PBEsol predicts that Rh2SrB2 [I4/mmm] has a bulk modulus of 100 GPa. r²SCAN gives AgTlS [Pbca] a bulk modulus of 35 GPa. r²SCAN gives Sc4Zr3NbN8 [I4/mmm] a bulk modulus of 248 GPa. r²SCAN predicts that AuPd [I4_1/amd] has a bulk modulus of 169 GPa. r²SCAN gives Ru3MoY2 [R-3m] a bulk modulus of 165 GPa. r²SCAN predicts that SnZn3Sb4 [I-42m] has a bulk modulus of 48 GPa. r²SCAN gives TiHfN2 [I4_1/amd] a bulk modulus of 279 GPa. r²SCAN predicts that FePr2LiO6 [P2_1/c] has a bulk modulus of 109 GPa. r²SCAN predicts that GeAs2 [P-421m] has a bulk modulus of 25 GPa. r²SCAN gives Ga3GeCN3 [Pmn2_1] a bulk modulus of 190 GPa. r²SCAN gives Rh5Al3Mn2Be2Se16 [P2/m] a bulk modulus of 86 GPa. r²SCAN gives rhombohedral Cr2S3 [R-3] a bulk modulus of 74 GPa.